## monoclinic hafnium(IV) oxide, tin-yttrium pair (Sn(Hf)–Y(Hf)), charge 0, spin 1/2, about C1 symmetry, nucleus: Hf with 7 O at 2.03 to 2.20 Å, 2.2 Å from the atom with the most spin
HSE06 results
remark: the isotropic part lacks core polarization
¹⁷⁷Hf HFC principal value Aii (lowest in magnitude): -9.47 MHz
principal component of A(¹⁷⁷Hf) with the second-largest magnitude: -10.1 MHz
hafnium-177 hyperfine interaction tensor eigenvalue farthest from zero: -11.3 MHz